| crystal | case | functional | remark | result |
|---|---|---|---|---|
| near-interface O vacancy in Al2O3/Ge(001) | in a-Al2O3 at a distance of 1.4 Å from interface 1, where the upper Ge(001) surface meets Al2O3, position coordinated to 1 Al and 1 Ge | HSE06 | one site in one model; the carrier is trapped on other atoms nearby; this method missed its lab check | one third of the trace of the 73Ge hyperfine tensor A, atom with the most spin, charge state +1 -267.6 MHz |
| interstitial H near SiO2 on Si-strained Si0.75Ge0.25(001) | z = 6.8 Å into Si0.75Ge0.25 from interface 2, at charge +1 1 Ge and 1 Si neighbours, at charge -1 1 Si neighbours | HSE06 | one site in one model; this method missed its lab check | one third of the trace of the 73Ge hyperfine tensor A, atom with the most spin, charge state 0 -72.1 MHz |